First-principles data

Q: What does PBEsol give for LaMnCu2 (space group P4/mmm) (remark: not the ground state)?
A: The E_f is 0.15 eV per atom.

Q: What does r²SCAN+rVV10 give for BiSbSe3 (space group Cm) (remark: doubtful: it includes the strain energy of another functional's geometry)?
A: The E_f is -0.36 eV per atom.

Task: estimate the PET-MAD-S 1.6 (machine-learned potential) result for PbGe5 (space group I-4m2).
Answer: E_f 0.12 eV per atom

Task: estimate the PBEsol result for rutile-type RuO2.
Answer: E_f -1.16 eV per atom
Experimentally, it has a formation enthalpy of -305 kJ/mol, or -1.054 eV/atom (tetragonal, 298 K).

Task: estimate the r²SCAN result for siderite (FeCO3) (space group R-3c) (remark: doubtful: it includes the strain energy of another functional's geometry).
Answer: E_f -1.42 eV per atom
In experiments on FeCO3 (R-3c), the formation enthalpy is -740.6 kJ/mol (298 K).

Task: estimate the PBE result for NbRuN2 (space group P-6) (remark: doubtful: it includes the strain energy of another functional's geometry).
Answer: E_f -0.30 eV per atom

Q: What does PBE give for HfNi2Al2 (space group Pbcm)?
A: The E_f is -0.58 eV per atom.

Task: estimate the PBE result for WRuO4 (space group P-421m).
Answer: E_f -1.57 eV per atom

Q: What does MACE-MPA-0 (machine-learned potential) give for ScInGa2O6 (space group R3)?
A: The E_f is -2.30 eV per atom.

Task: estimate the MACE-MPA-0 (machine-learned potential) result for IrCoNiSi6 (space group Imm2).
Answer: E_f -0.46 eV per atom

Task: estimate the r²SCAN result for SnPb3S4 (space group Cmmm) (remark: doubtful: it includes the strain energy of another functional's geometry).
Answer: E_f -0.62 eV per atom

Q: What does r²SCAN give for GeSb2Se2Te2 (space group I-4m2)?
A: The E_f is -0.03 eV per atom.

Q: What does PBEsol give for Nb3Co3GeSi2 (space group P-6)?
A: The E_f is -0.63 eV per atom.

Task: estimate the PBE result for NaLaPb2O6 (space group I-42m) (remark: doubtful: it includes the strain energy of another functional's geometry).
Answer: E_f -1.53 eV per atom

Task: estimate the PBEsol result for Nb3WPt4Si4 (space group Pm).
Answer: E_f -0.74 eV per atom

Q: What does AM05 give for KS (space group P-62m)?
A: The E_f is -1.03 eV per atom.
In experiments on KS (P-62m), the formation enthalpy is -432.2 kJ/mol for K2S2 (298 K).

Q: What does LDA give for ZrTiO4 (space group I-4m2)?
A: The E_f is -3.58 eV per atom.
Experiment gives ZrTiO4 (Pbcn) a formation enthalpy of -2024.1 kJ/mol (298 K).

Q: What does rev-vdW-DF2 give for Ge4Se3Te (space group Pm)?
A: The E_f is -0.19 eV per atom.

Q: What does PW91 give for K4BiAsCl12 (space group R-3m) (remark: doubtful: it includes the strain energy of another functional's geometry)?
A: The E_f is -1.36 eV per atom.

Q: What does r²SCAN+D3(BJ) give for TaPI (space group P-6m2) (P-6m2 order with 5% unlike pairs)?
A: The E_f is -0.27 eV per atom.

Q: What does r²SCAN+rVV10 give for Cu2GaAlO4 (space group P-3m1)?
A: The E_f is -1.93 eV per atom.

Q: What does PBEsol give for Pd3AgCoIn (space group P3m1)?
A: The E_f is -0.11 eV per atom.

Task: estimate the rVV10 result for InGe2SbTe5 (space group P3m1).
Answer: E_f -0.14 eV per atom

Q: What does PBE give for PrNiIn4 (space group Cmcm)?
A: The E_f is -0.37 eV per atom.

Q: What does PBE give for K2TaNbS6 (space group Pmm2)?
A: The E_f is -0.99 eV per atom.

Q: What does r²SCAN give for WVSn2S8 (space group C2/m) (remark: doubtful: it includes the strain energy of another functional's geometry)?
A: The E_f is -0.58 eV per atom.

Q: What does PBEsol give for cubic ScN?
A: The E_f is -2.11 eV per atom.
Experimentally, ScN (Fm-3m) has a formation enthalpy of -285 kJ/mol (298 K).

Task: estimate the LDA result for zinc-blende WC (remark: doubtful).
Answer: E_f 0.54 eV per atom
As measured, WC (simple hexagonal metal sublattice, P-6m2) has a formation enthalpy of -41 kJ/mol, or -0.21 eV/atom (298 K).

Task: estimate the PBEsol result for Cd2GeSiO6 (space group R3).
Answer: E_f -1.83 eV per atom

Task: estimate the PET-OMat-S (machine-learned potential) result for Au3Ag3Sb2 (space group P-6m2).
Answer: E_f 0.01 eV per atom

Task: estimate the PBEsol result for Mo3VS8 (space group Pmm2) (remark: doubtful: it includes the strain energy of another functional's geometry).
Answer: E_f -1.01 eV per atom

Q: What does rev-vdW-DF2 give for SnCd3S4 (space group P4/mmm)?
A: The E_f is -0.60 eV per atom.